[PBEsol] monoclinic Mn₅Fe₂ (C2/c): shortest nearest-neighbor distance = 2.362 angstrom
[r2SCAN] monoclinic SrAgCrTe₃ (P2₁/m): shortest nearest-neighbor distance = 2.746 angstrom
[r2SCAN] Pd2Au6Al (C2/m): shortest nearest-neighbor distance = 2.507 angstrom
[HSE06] Ga2Ge2O7 (P21/c): shortest nearest-neighbor distance = 1.712 angstrom
[r2SCAN] monoclinic ZrVS₄ (Pc): shortest nearest-neighbor distance = 2.281 angstrom
[HSE06] trigonal Rb₂LiTiCl₆ (P-3m1), (10-10) surface plane, film thickness 18.1 Å (remark: doubtful: the cells may differ in a second way, such as a distortion that only some of them made, so their differences needn't come from the stated change): shortest nearest-neighbor distance = 2.389 angstrom
[HSE06] monoclinic ordered In₀.₄Ga₀.₆P₀.₈As₀.₂ (Cm): shortest nearest-neighbor distance = 2.362 angstrom
[PBEsol] monoclinic Sm₃SbO₃ (C2/m): shortest nearest-neighbor distance = 2.231 angstrom
[HSE06] Tl2Se5 (C2/m): shortest nearest-neighbor distance = 2.349 angstrom
[PBEsol] FeNi4Al (C2/m): shortest nearest-neighbor distance = 2.446 angstrom
[r2SCAN] W2Mo2Co (Cm): shortest nearest-neighbor distance = 2.652 angstrom
[r2SCAN] monoclinic FeIr₂ (C2/m) (remark: not the ground state): shortest nearest-neighbor distance = 2.643 angstrom
[HSE06] monoclinic MgBe₂Te₃ (Cc): shortest nearest-neighbor distance = 2.432 angstrom
[r2SCAN] monoclinic PdNiAu₂Sn₆ (P2₁/c): shortest nearest-neighbor distance = 2.551 angstrom
[HSE06] monoclinic ordered Sr₀.₂Ca₀.₈O (C2/m): shortest nearest-neighbor distance = 2.353 angstrom
[r2SCAN] monoclinic MgAu₃Zn₄ (C2/m): shortest nearest-neighbor distance = 2.666 angstrom
[HSE06] monoclinic SrPO₃F (P2₁/c): shortest nearest-neighbor distance = 1.503 angstrom
[r2SCAN] Ca3Hf2TaN6 (C2/m): shortest nearest-neighbor distance = 2.149 angstrom
[PBEsol] monoclinic CoPdAs₆ (C2/m): shortest nearest-neighbor distance = 2.318 angstrom
[r2SCAN] monoclinic Cs₂BaI₄ (C2/m): shortest nearest-neighbor distance = 3.420 angstrom
[r2SCAN] SrGaSiH (P3m1), (11-20) surface, 8.3 Å film (remark: doubtful): shortest nearest-neighbor distance = 1.624 angstrom
[r2SCAN] monoclinic Au₅Ag₂In₃ (C2/c): shortest nearest-neighbor distance = 2.785 angstrom
[r2SCAN] monoclinic La₂Ni₃Si₂ (C2/m): shortest nearest-neighbor distance = 2.287 angstrom
[PBEsol] monoclinic ScAu₈Ga₂ (C2/m): shortest nearest-neighbor distance = 2.703 angstrom
[r2SCAN] Pd3PtGe2 (C2/c): shortest nearest-neighbor distance = 2.399 angstrom
[PBEsol] monoclinic Na₂UO₃ (C2/m): shortest nearest-neighbor distance = 2.236 angstrom
[r2SCAN] monoclinic Bi₃Sb₂Te₂ (C2/m): shortest nearest-neighbor distance = 2.892 angstrom
[HSE06] monoclinic CuIrS₂ (C2/m): shortest nearest-neighbor distance = 2.195 angstrom
[HSE06] monoclinic ordered ZnS₀.₂Se₀.₄Te₀.₄ (Cm): shortest nearest-neighbor distance = 2.363 angstrom
[r2SCAN] monoclinic Zr₂IrZn (P2₁/m): shortest nearest-neighbor distance = 2.685 angstrom
[r2SCAN] monoclinic Au₆Ag₂In (C2/m): shortest nearest-neighbor distance = 2.854 angstrom
[r2SCAN] CoGe2 (C2/m): shortest nearest-neighbor distance = 2.364 angstrom